Simulation summary

tetragonal Ru2VGa in P4/mmm, No. 123 was studied in r2SCAN meta-GGA, where its stiffness coefficient c11 equals 394 GPa, its stiffness coefficient c12 equals 188 GPa, its stiffness coefficient c13 equals 174 GPa, its stiffness coefficient c33 equals 407 GPa, its stiffness coefficient c44 equals 117 GPa and its stiffness coefficient c66 equals 139 GPa.
orthorhombic K2SrCu(NO2)6 in Fmmm, No. 69 was studied in r2SCAN+U, where its maximum spin moment within an atomic sphere equals 0.57 μ_B.
triclinic Tl2MnScO6 in P1, No. 1 was studied in r2SCAN meta-GGA, where its ⟨q_Bader⟩(Tl) equals 1.57 e, its ⟨q_Bader⟩(Mn) equals 1.84 e, its ⟨q_Bader⟩(Sc) equals 2.11 e and its ⟨q_Bader⟩(O) equals -1.18 e.
Within r2SCAN shifted to the HSE06 gap, barite-type KClO4 is found to have a refractive index n (λ → ∞) of 1.55, an ε_inf of 2.41, a 589 nm refractive index of 1.56, a double refraction at long wavelengths of 0.008, a 589 nm birefringence of 0.009 and an Abbe number V_d of 80. As measured, it has a refractive index of 1.4737 (orthorhombic).
RbNa2GaO3 in Cmcm was studied in r2SCAN meta-GGA, where its magnitude of C_Q(Na) equals 2.40 MHz, its maximum sodium nuclear quadrupole resonance (NQR) frequency equals 1.25 MHz, its EFG tensor eigenvalue V_zz for Ga equals -8.57 ×10²¹ V/m², its asymmetry parameter η of the Ga EFG tensor equals 0.18, its magnitude of C_Q(Ga) equals 35.4 MHz and its maximum gallium nuclear quadrupole resonance (NQR) frequency equals 17.8 MHz.
Within r2SCAN meta-GGA, monoclinic MgRuO4 in P2/c, No. 13 is found to have a magnitude of C_Q(Ru) of 121 MHz and a maximum ruthenium nuclear quadrupole resonance (NQR) frequency of 32.7 MHz.
Within r2SCAN+rVV10, Na3Ce2AgSe6 in C2/m is found to have a barycentre of the filled part of the Se 4p band referenced to the valence band edge E_v of -1.75 eV.
TaW in Cmmm was studied in r2SCAN meta-GGA, where its calculated band gap in the presence of spin-orbit coupling equals 0.00 eV.
rhombohedral TlAmTe2 in R-3m, No. 166 was studied in r2SCAN+rVV10, where its number of 5s electrons per tellurium atom in filled states equals 1.6, its E_F-referenced center of mass of the occupied Te 5s partial DOS equals -10.44 eV, its number of 5p electrons per tellurium atom in filled states equals 4.3 and its E_F-referenced center of mass of the occupied Te 5p partial DOS equals -1.93 eV.
hexagonal NpF3 in P63/mmc, No. 194 was studied in r2SCAN+U, where its opposite-spin valence band edge below the VBM equals 4.13 eV and its energy separation between the spin-up and spin-down conduction band minima equals 0.87 eV.
Within r2SCAN+U+rVV10, KCaCo2Cl8 in P-1 is found to have a magnitude of C_Q(Ca) of 0.630 MHz, a maximum calcium nuclear quadrupole resonance (NQR) frequency of 0.126 MHz, an EFG tensor eigenvalue V_zz for Co of -5.90 ×10²¹ V/m², an asymmetry parameter η of the Co EFG tensor of 0.08, a magnitude of C_Q(Co) of 59.9 MHz and a maximum cobalt nuclear quadrupole resonance (NQR) frequency of 12.8 MHz.
tetragonal CrTiN in P4/nmm, No. 129 was studied in r2SCAN meta-GGA, where its calculated E_gap equals 0.00 eV.
Y3Pt2Ge4 in C2/m was studied in r2SCAN meta-GGA, where its maximum ρλ over the transport axes equals 33.5 ×10⁻¹⁶ Ω m².
Within r2SCAN+U, ushkovite (MgFe2(PO4)2(OH)2·8H2O) is found to have a modulus of elasticity in shear of 30.7 GPa, a modulus of elasticity in tension of 77.6 GPa, a transverse contraction ratio of 0.26, a density ρ of 2.39 g/cc, an incompressibility K of 52.7 GPa and a universal elastic anisotropy (A_U) of 0.62. In experiments on it, the density is 2.38 g/cm³ (ushkovite).
rhombohedral VCo4Ge2 in R-3m, No. 166 was studied in r2SCAN meta-GGA, where its ω_p equals 2.41 eV, its v_F,rms equals 2.34 ×10⁵ m/s, its product of resistivity and mean free path equals 22.5 ×10⁻¹⁶ Ω m², its lowest free-carrier plasma energy equals 2.04 eV, its ħω_p (max) equals 2.58 eV and its product of resistivity and electron mean free path along the most favourable axis equals 20.1 ×10⁻¹⁶ Ω m².
Within r2SCAN meta-GGA, KTl3Cr2O8 in P-3m1 is found to have a hole eff. mass (ab plane) of 2.3 m0 and a c-axis hole effective mass of 1.1 m0.
P4S3I2 in P-1 was studied in HSE06 hybrid DFT, where its calculated smallest valence-to-conduction band separation at the same k-point equals 2.89 eV, its calculated band gap in the presence of spin-orbit coupling equals 2.85 eV and its calculated smallest direct gap including spin–orbit coupling (SOC) equals 2.85 eV.
monoclinic Ca2PtGaO6 in P21/c, No. 14 was studied in r2SCAN meta-GGA, where its stiffness coefficient c46 equals -5.0 GPa.
Within r2SCAN meta-GGA, orthorhombic CoNi2Zn in Pmmm, No. 47 is found to have an ε″ (interband, 3 eV) of 11 and an ε″ (interband, 5 eV) of 7.2.
Within r2SCAN+rVV10, monoclinic BaPdAuBi2 in P21/m, No. 11 is found to have an ε″ (interband, 0.5 eV) of 74, an ε″ (interband, 0.75 eV) of 38, an ε″ (interband, 1 eV) of 21, an ε″ (interband, 1.25 eV) of 15, an ε″ (interband, 1.5 eV) of 12 and an ε″ (interband, 2 eV) of 13.
Within r2SCAN meta-GGA, Ca3Zn4Si2 in C2/m is found to have a cell volume per atom of 21.0 Å³ per atom.
Na2Li2PaSe4 in C2/m was studied in HSE06 hybrid DFT, where its calculated smallest valence-to-conduction band separation at the same k-point equals 2.26 eV.
Within r2SCAN meta-GGA, monoclinic Sr3TaO6 in P21/c, No. 14 is found to have an orbital-resolved DOS at E_F for Sr 4d (eV⁻¹ per Sr atom) of 0.036, an orbital-resolved DOS at E_F for Ta 5d (eV⁻¹ per Ta atom) of 0.013 and an orbital-resolved DOS at E_F for O 2p (eV⁻¹ per O atom) of 0.55.
Within r2SCAN+rVV10, tetragonal BaSrZn2Bi4 in I4mm, No. 107 is found to have a density ρ of 8.13 g/cc.